Simulation summary

Task: estimate the HSE result for tetragonal Hf₈Cr (I4/mmm).
Answer: energy of formation 0.35 eV/atom

Task: estimate the HSE result for orthorhombic InGa₃PSb₃ (Pmm2) (remark: doubtful: it includes the strain energy of another functional's geometry).
Answer: energy of formation -0.24 eV/atom

Q: What does r2SCAN+SOC give for orthorhombic Sc₅AsTe₄ (Immm)?
A: The energy of formation is -1.36 eV/atom.

Task: estimate the r²SCAN result for tetragonal AgCu₂PO₄ (I4̄2m).
Answer: energy of formation -1.25 eV/atom

Q: What does HSE give for monoclinic K₂CeCu₂S₄ (C2/m)?
A: The energy of formation is -1.35 eV/atom.

Task: estimate the N12 result for Nb6GaBi (Pm-3).
Answer: energy of formation -0.13 eV/atom

Task: estimate the rMS-RPBEl result for trigonal NiAgAu₂In₂ (P3m1).
Answer: energy of formation -0.08 eV/atom

Q: What does GGA-PBEsol give for hexagonal FeCd₂Al₃Ga₃ (P6̄2m)?
A: The energy of formation is 0.00 eV/atom.

Task: estimate the MACE-MPA-0 (machine-learned potential) result for tetragonal EuSe₂ (P4/nmm).
Answer: energy of formation -1.38 eV/atom

Q: What does HSE give for tetragonal CrPt₄AuP (P4/mmm)?
A: The energy of formation is -0.43 eV/atom.

Q: What does PET-OMat-S (machine-learned potential) give for orthorhombic Ti₃C (Cmcm)?
A: The energy of formation is -0.37 eV/atom.

Q: What does SevenNet-l3i5+D3(BJ) (machine-learned potential) give for orthorhombic InAsO₄ (C222₁)?
A: The energy of formation is -1.33 eV/atom.
Experiment gives InAsO4 (phase not stated) a formation enthalpy of -233.8 kcal/mol (298 K).

Q: What does LDA give for TaSn3SSe7 (P3m1) (remark: doubtful: it includes the strain energy of another functional's geometry)?
A: The energy of formation is -0.43 eV/atom.

Task: estimate the SCAN result for tetragonal In₂HfBr₅I (I4mm) (remark: doubtful: it includes the strain energy of another functional's geometry).
Answer: energy of formation -1.29 eV/atom

Task: estimate the r2SCAN+rVV10 result for monoclinic Ag₇Cu (C2/m).
Answer: energy of formation 0.04 eV/atom

Task: estimate the r²SCAN result for orthorhombic CaCrO₄ (Imma).
Answer: energy of formation -2.42 eV/atom
Experiment gives CaCrO4 (I41/amd) a formation enthalpy of -2.3822 eV/atom (single crystal, 298 K).

Q: What does r²SCAN give for Cd4Hg2SeTe5 (Cm)?
A: The energy of formation is -0.45 eV/atom.

Task: estimate the GGA-PBEsol result for PtCuGaIn (F-43m).
Answer: energy of formation -0.21 eV/atom

Q: What does r2SCAN+rVV10 give for GaAl3N2Sb2 (Pm)?
A: The energy of formation is -0.42 eV/atom.

Task: estimate the mBEEF result for rhombohedral Lu₄Co₂NiZn (R3̄m) (remark: doubtful: it includes the strain energy of another functional's geometry).
Answer: energy of formation -0.30 eV/atom

Q: What does MACE-MPA-0 (machine-learned potential) give for tetragonal Ta₂Ir₅RuC₄ (I4/mmm)?
A: The energy of formation is 0.64 eV/atom.

Q: What does TM give for tetragonal Y₂Pt₅P₂ (P4/mmm) (remark: doubtful: it includes the strain energy of another functional's geometry)?
A: The energy of formation is -0.98 eV/atom.

Q: What does optB88-vdW give for hexagonal LiZnGe (P6₃/mmc)?
A: The energy of formation is -0.22 eV/atom.

Task: estimate the RPA@r2SCAN result for orthorhombic PbMg₂O₃ (Immm).
Answer: energy of formation -2.27 eV/atom